{"formula": "Mg2GaPN4", "sg": "Pc", "case": "temperature: 600, bands: hse06, carriers: electrons, doping: 19", "xc": "strained cells' stresses (r2SCAN)", "longitudinal modulus C_L as entered in AMSET [GPa]": 302}
{"formula": "MgCdTeSe", "sg": "R3m", "xc": "r2SCAN's bands fitted to HSE06's (with spin-orbit coupling)", "E_g of the adopted band structure in HSE06 with spin-orbit interaction [eV]": 1.53}
{"formula": "K2Fe2O(BO3)2", "sg": "P321", "xc": "r2SCAN+U", "density ρ [g/cm³]": 2.82, "energy above the convex hull of competing phases [meV per atom]": 18}
{"formula": "Cs2TeS2 (011) surface", "sg": "Cmc21", "xc": "r2SCAN+rVV10", "γ_surf [J/m²]": 0.31}
{"formula": "BaAg2Te2", "sg": "Pnma", "xc": "DFT-HSE06", "calculated bandgap energy [eV]": 1.45}
{"formula": "Na3Cd2In9 (011) surface", "sg": "Immm", "xc": "r2SCAN+rVV10", "remark": "perhaps lowered by a distortion", "γ_surf [J/m²]": 0.68}
{"formula": "fluorite-type PtSn2", "sg": "Fm-3m", "case": "(111) surface", "xc": "DFT-r2SCAN", "γ_surf [J/m²]": 0.56}
{"formula": "BeHgSi2P4", "sg": "I-4", "xc": "r2SCANh, of the electrons alone, at long wavelengths", "birefringence δ": 0.000, "refr. index": 3.131}
{"formula": "double perovskite Ba2NiMoO6", "sg": "Fm-3m", "xc": "r2SCAN+U", "formation enthalpy [eV/atom]": -2.49}
{"formula": "Ruddlesden–Popper Ba3Zr2O7", "xc": "Boltzmann equation in r2SCAN", "⟨Γ/ω⟩ (phonon BTE, r2SCAN, 600 K) [%]": 11.23}
{"formula": "NpCuPO", "sg": "P4/nmm", "xc": "DFT-r2SCAN", "density ρ [g/cm³]": 9.73, "energy above the convex hull of competing phases [meV per atom]": -31, "atomization energy per atom [eV/atom]": 5.52, "density of states at the Fermi energy [per eV per atom]": 0.07}
{"formula": "GaAlAsP", "sg": "R3m", "xc": "evGW0 from r2SCAN", "smallest direct gap from eigenvalue self-consistent GW0 [eV]": 2.45}
{"formula": "RbSnP", "sg": "P63mc", "xc": "full matrix elements in PBEsol, on HSE06's bands", "hole mobility calculated with full matrix elements [cm² V⁻¹ s⁻¹]": 94}
{"formula": "A15 Nb3Ga (210) surface", "sg": "Pm-3n", "xc": "DFT-r2SCAN", "γ_surf [J/m²]": 2.10}
{"formula": "ZnNiSi2O6", "sg": "C2/c", "xc": "DFT-r2SCAN", "total magnetic moment per atom [μ_B/atom]": 0.00}
{"formula": "Ga7AlP8", "sg": "F-43m", "xc": "Boltzmann equation in r2SCAN", "⟨Γ/ω⟩ (phonon BTE, r2SCAN, 300 K) [%]": 0.60}